First-principles data

Compound	Symmetry	Functional	Remark	Result
calcium aluminum nitride (Ca3Al3N5)	P-1	HSE06	-	computed least direct gap 4.00 eV
Ni6GaAs	P4/mmm	r2SCAN	the magnetic order is undecided	magnetic moment 0.06 μB per atom
lanthanum mercury oxide (La3HgO2)	C2/m	r2SCAN	the magnetic order is undecided	largest atomic moment 0.05 μB; magnetisation 0.02 T; size of the spin polarisation at Fermi level 18 %
silver indium gallium oxide (Ag2InGaO4)	C2/m	r2SCAN	-	magnetic moment 0.00 μB per atom
lithium lutetium oxide (Li3LuO3)	R-3	r2SCAN	-	magnetic moment 0.00 μB per atom
PuB2C	R-3m	r2SCAN	-	density 10.04 g/cm³; energy above competing phases -16 meV/atom; cohesive energy 6.32 eV/atom; states at Fermi level 0.63 per eV per atom
LiLa4NiO8	Cmmm	harmonic phonons (r²SCAN+U, with PBEsol+U's Born charges)	-	lowest optical phonon at Γ (negative if imaginary) by r2SCAN+U 24 cm⁻¹; highest phonon at Γ without the LO shift by r2SCAN+U 694 cm⁻¹; lowest phonon among the waves that double the cell (negative if imaginary) by r2SCAN+U 53 cm⁻¹; most imaginary phonon (negative, or 0 if there is none) by r2SCAN+U 0 cm⁻¹; top of the phonon spectrum by r2SCAN+U 731 cm⁻¹; mean phonon frequency by r2SCAN+U 296 cm⁻¹
Li2S2	P42/mnm	HSE06	-	computed band gap 2.84 eV